compound & system & method & remark & Et − Ev (+3/+2), In₀.₅Ga₀.₅As [eV] & CTL (+3/+2) depth below the In₀.₅Ga₀.₅As CBM [eV] & +3/+2 CTL referenced to the VBM of amorphous Al₂O₃ [eV] & EC − Et (+3/+2, a-Al₂O₃) [eV] \\
\hline
an As vacancy near the interface of Al2O3 on cation-terminated In0.5Ga0.5As(001) & 4.9 Å into the In0.5Ga0.5As from interface 1, the upper cation-terminated (001) face of In0.5Ga0.5As against Al2O3, at a site bonded to 2 Ga + 2 In & HSE06 hybrid DFT & one site in one model; a metastable level; not converged with the cell's size; this method missed its lab check & 0.03 & 0.49 & 2.43 & 3.01 \\